Computed values

1. Zn<sub>3</sub>Cd<sub>3</sub>Te<sub>2</sub>S<sub>2</sub>Se<sub>2</sub> (space group Cm): PBEsol+D3(BJ) (remark: doubtful: it includes the strain energy of another functional's geometry) enthalpy of formation -0.47 eV atom⁻¹
2. In<sub>2</sub>CuAgSe<sub>2</sub>Te<sub>2</sub> (space group C2): HISS calculated width of the largest electronic gap close to E<sub>F</sub> 1.261 eV, calculated electronic gap between occupied and empty levels 1.261 eV
3. OsAcRb<sub>2</sub>O<sub>6</sub> (space group Fm-3m), substitutional Cl on the O site (Cl<sub>O</sub>), 16.7% Cl substitution: DFT (r2SCAN) density of electronic states g(E) within roughly 0.4 eV on either side of the Fermi level 0.658 states/eV per atom
4. Ta2Se (space group P4/nmm): r2SCAN+D3(BJ) density of electronic states g(E) within roughly 0.4 eV on either side of the Fermi level 0.544 states/eV per atom
5. Pd2AsTe (space group P21/c): DFT (r2SCAN) volume per atom 19.7 Å³/atom
6. SrPd2Al (space group Pmmn), (010) surface, 13.8 Å film: DFT (r2SCAN) average nearest-neighbour interatomic distance 2.705 Å, extent of the slab's atomic coordinates along the surface normal 12.87 Å, minimum interatomic distance 2.514 Å
7. LiO (space group C2/m), substitutional Mg on the Li site (Mg<sub>Li</sub>), 12.5% Mg substitution: DFT (LDA) calculated electronic gap between occupied and empty levels 0.588 eV
8. Ga3N2P (space group Imm2): hybrid DFT (HSE06) unit cell dimension a 3.398 Å, lattice constant b 10.25 Å, lattice parameter c 4.796 Å, crystallographic density D<sub>x</sub> 5.331 g/cc, average nearest-neighbour interatomic distance 2.019 Å, minimum interatomic distance 1.964 Å
9. Pd<sub>6</sub>BaSi<sub>4</sub> (space group P-6m2), neutral Pd vacancy (V<sub>Pd</sub>) (11-fold site), 33-atom simulation cell, with respect to the elemental phases: DFT-PBEsol formation energy 2.15 eV
10. SnCuPd<sub>2</sub> (space group P4/mmm), neutral Pd on the Sn site (Pd<sub>Sn</sub>), 32-atom simulation cell, with respect to the elemental phases: AM05 (remark: doubtful: it includes the strain energy of another functional's geometry) formation energy 0.58 eV
11. AlGa<sub>2</sub>YN<sub>4</sub> (space group Pmm2), neutral Y on the Ga site (Y<sub>Ga</sub>), 32-atom simulation cell, with respect to the elemental phases: MACE-MPA-0 (machine-learned potential) formation energy -1.68 eV
12. Ti5Pt3 (space group P-4m2), neutral Pt vacancy (14-fold site), 32-atom cell: hybrid DFT (HSE06) density of electronic states g(E) within roughly 0.4 eV on either side of the Fermi level 0.620 states/eV per atom
13. AlIn<sub>5</sub>P<sub>3</sub>As<sub>3</sub> (space group P1), substitutional Sb on the P site (Sb<sub>P</sub>) (site 3 of 3), sublattice concentration 1/6: B3PW91 calculated width of the largest electronic gap close to E<sub>F</sub> 1.220 eV, calculated electronic gap between occupied and empty levels 1.220 eV
14. Ga<sub>6</sub>In<sub>2</sub>As<sub>5</sub>Sb<sub>3</sub> (space group P3m1), substitutional Sn on the Sb site (Sn<sub>Sb</sub>) (next to 1 Ga and 3 In), sublattice concentration 1/9: DFT (LDA) (remark: doubtful: it includes the strain energy of another functional's geometry) ΔE<sub>sub</sub> 0.30 eV
15. Ta2Mn3Ge (space group P63/mmc), neutral Ge vacancy, 36-atom cell: DFT (r2SCAN) mean outward displacement of first-shell atoms from the defect site -0.138 Å, largest atomic shift in the host crystal 0.150 Å
16. NbW (space group Cmmm), (010) surface, 4.5 Å film: hybrid DFT (HSE06) (remark: doubtful: it includes the strain energy of another functional's geometry) surface formation energy 2.95 J/m2
17. Zr3Nb2Ge3 (space group P63/mcm), neutral Ge vacancy, 32-atom cell, from the pure elements: PET-MAD-S 1.6 (machine-learned potential) formation energy 3.57 eV
18. SnZrSe<sub>4</sub> (space group Pmn2<sub>1</sub>), free-standing 2D crystal, 3-layer slab: HSE06+D3(BJ) (remark: doubtful) calculated minimum direct band gap 0.789 eV
19. Mg2La3Cd (space group Amm2): PET-OMat-S (machine-learned potential) (remark: doubtful: the cell and its end members may not have kept one structure) energy of mixing ΔE<sub>mix</sub> (reference states: MgLa<sub>2</sub> and MgCd<sub>2</sub>, both in space group I4/mmm) -53.20 meV/atom
20. PuOCl (space group P4/nmm), (100) surface, 7.9 Å film: DFT (r2SCAN) largest local spin magnetic moment μ<sub>spin</sub> 5.009 μ_B
21. SnCuRhMg (space group F-43m), substitutional In on the Sn site (In<sub>Sn</sub>), 12.5% In substitution: DFT (r2SCAN) unit cell dimension a 6.308 Å, average distance from the dopant site to its 8 nearest neighbors 2.753 Å, ΔV<sub>atom</sub>/V<sub>atom</sub> 0.007 %
22. Al<sub>4</sub>CuAg<sub>2</sub> (space group Imm2), neutral Al vacancy (V<sub>Al</sub>) (next to 5 Ag, 3 Al and 4 Cu), supercell size: 35 atoms: r2SCAN+D4 density of electronic states g(E) within roughly 0.4 eV on either side of the Fermi level 0.321 states/eV per atom
23. Sr5Cu2O8 (space group I4/mmm), Ba substituting for Sr (site 2 of 2), 1 in 15: DFT-PBEsol calculated width of the largest electronic gap close to E<sub>F</sub> 0.476 eV, calculated electronic gap between occupied and empty levels 0.476 eV
24. Ni<sub>2</sub>HfAs<sub>2</sub> (space group P-3m1), neutral Hf on the Ni site (Hf<sub>Ni</sub>), supercell size: 30 atoms: DFT-PBEsol density of electronic states g(E) within roughly 0.4 eV on either side of the Fermi level 0.486 states/eV per atom